First-principles data

* AlN(0001) with a 3:4 ratio of adsorbed F to top-layer Al, Zn atom (bonded to 2 C, and to F and 2 Al of the surface) of intact adsorbed ZnEt2, surface concentration Γ = 1.00 nm⁻²: r2SCAN+rVV10 (remark: the slab has an unscreened polarization field; at best metastable, as a reacted form is lower; a bond of the surface opens) minimum bond distance r_min(Zn–C) 1.96 angstrom, maximum Zn–C bond length 1.98 angstrom, Zn(adsorbate)-F(surface) bond distance 2.08 angstrom, Zn(adsorbate)-Al(surface) bond distance 2.65 angstrom, height above the topmost non-hydrogen atom of the adsorbate-free surface 0.3 angstrom